Ga3AlPAs3 (R3m), at 4 GPa | GFN1-xTB (tight binding) | mean atomic volume: 21.7 Å^3/atom